Computed values

| crystal | space group | system | functional | remark | net magnetic moment [μB per atom] | measured |
|---|---|---|---|---|---|---|
| Ba₂LaRuO₆ | R3̄ | ε_[0001] = +2%, uniaxial | r²SCAN | - | 0.3 | - |
| Sc4FeCo | P4/mmm | - | GGA-PBEsol | - | 0.1 | - |
| LiCoCl₃ | Cmc2₁ | ferromagnetic (001) sheets with alternating magnetization | TASK | - | 0.0 | - |
| RuNi₂Pt₂Pd | P4/mmm | - | GGA-PBEsol | - | 0.2 | - |
| rutile VO2 | P42/mnm | - | mBEEF | - | 0.3 | - |
| Fe₂PtCoNi₄ | P4/mmm | - | mBEEF | - | 1.4 | - |
| La₂NiHfO₆ | R3̄ | - | GGA-PBEsol | not the ground state | 0.2 | - |
| MnS₆F₂ | C2/m | -2.4% (010) biaxial strain | M11 | - | 0.6 | - |
| VPt₃ | Pm3̄m | at a pressure of 3 GPa | r²SCAN | - | 0.3 | VPt3 (Cu3Au type, Pm-3m) at ambient pressure: saturation moment per atom 0.0253 μB (atomically ordered) |
| Mn₃Ga | P6₃/mmc | - | GGA-PBEsol | not the ground state | 0.8 | Mn3Ga (D022, I4/mmm): saturation moment per atom 0.26 μB |
| Mn₂Fe₅Co | P4mm | - | rev-vdW-DF2 | - | 1.9 | - |
| Ca₃Fe₂O₅Br₂ | I4/mmm | -3% (001) biaxial strain | r²SCAN+D3(BJ) | doubtful: the k-mesh, or the interpolation on it, may be too coarse | 0.7 | - |
| Li₂Ti₃VO₈ | P4₃32 | - | HSE | not the ground state | 0.2 | - |
| Ti₄CoCu₈Al₃ | P4/mmm | - | PBEsol+SOC | - | 0.2 | - |
| Ag₂CoSnS₄ | I4̄ | -1% (001) biaxial strain | GGA-PBEsol | - | 0.0 | - |
| Ru₂FeAl | Fm3̄m | -0.8% (110) biaxial strain | TM | not the ground state | 0.8 | - |
| Sc4ZrFe5 | P4/mmm | - | MS-PBEl | - | 0.1 | - |
| Mn2FeSi | P4/mmm | - | PBEsol+SOC | - | 1.4 | - |
| Hf3FeIr2 | P4/mmm | - | PBEsol+SOC | doubtful | 0.2 | - |
| FrKMnF₅ | Pmmm | shear strain of +3.6% between the [001] and [100] directions | r²SCAN | - | 0.0 | - |
| Rb₃RuH₆ | Fm3̄m | at a pressure of 3 GPa | LDA | - | 0.1 | - |
| beta-O | R3̄m | at a pressure of 1.5 GPa | optB88-vdW | - | 1.0 | - |
| TaFeAs | P6̄2m | - | PBEsol+SOC | - | 0.2 | - |
| Mg₂GdAg | I4/mmm | at a pressure of 1.5 GPa | vdW-DF2 | - | 0.0 | - |
| FePd₂Rh | I4̄m2 | - | LDA | - | 0.9 | - |
| Co₂NiPd | P2₁/m | - | HSE | - | 1.3 | - |
| FePtSi | P63/mmc | - | PBEsol+SOC | - | 0.8 | - |
| FePd₆Ni₂ | Fmmm | +2.4% (001) biaxial strain, out-of-plane dimension fixed | BEEF-vdW | - | 0.7 | - |
| CsNpCuS₃ | Cmcm | - | HSE | - | 0.5 | - |
| Cs₃OsS₄ | I4/mmm | - | r²SCAN | - | 0.1 | - |
| Sr₂HfIrO₆ | C2/m | - | AM05 | - | 0.1 | - |
| Fe₃Co₃Pd₂ | P4mm | - | GGA-PBEsol | - | 1.7 | - |